- monoclinic InAlTe₃ in P2₁/c: PET-OMAD-S (machine-learned potential) bulk modulus B0 22 GPa
- KIrTeSe in C2/m: MACE-MPA-0 (machine-learned potential) bulk modulus B0 47 GPa
- CaMg2Tl4Al2 in C2/m: MACE-MPA-0 (machine-learned potential) bulk modulus B0 32 GPa
- orthorhombic Hf₂Zr₄GaSb₂ in Amm2: PET-MAD-S 1.6 (machine-learned potential) bulk modulus B0 106 GPa
- monoclinic Ca₂Bi₃ in C2/m: PET-OMat-S (machine-learned potential) bulk modulus B0 38 GPa
- tetragonal Mo₅Al₃ in I4/mcm: PET-MAD-S 1.6 (machine-learned potential) bulk modulus B0 194 GPa
- hexagonal ZrTa₂ in P6₃/mmc: PET-MAD-S 1.6 (machine-learned potential) bulk modulus B0 138 GPa
- tetragonal Ti₂RuSi₂ in P4/mbm: DFT (PBEsol) bulk modulus B0 186 GPa
- rhombohedral CoPt₃Al₄ in R3: PET-OMat-S (machine-learned potential) bulk modulus B0 175 GPa
- hexagonal Ta₄AuC₂As in P6̄m2: DFT (PBEsol) bulk modulus B0 235 GPa
- orthorhombic Y₂Ni₃ in Cmce: DFT (PBEsol) bulk modulus B0 110 GPa
- cubic ZnCu₃O₄ in Pm3̄m: DFT (PBEsol) bulk modulus B0 201 GPa
- orthorhombic ordered Al₀.₇₅In₀.₂₅N in Amm2: DFT (r2SCAN) bulk modulus B0 179 GPa
- LaScCo2GeSi in Imm2: DFT (PBEsol) bulk modulus B0 67 GPa
- orthorhombic K₂PtI₃Br in Amm2: MACE-MPA-0+D3(BJ) (machine-learned potential) bulk modulus B0 12 GPa
- triclinic Fe₄Co₆NiPd₅ in P1̄: MACE-MPA-0 (machine-learned potential) bulk modulus B0 170 GPa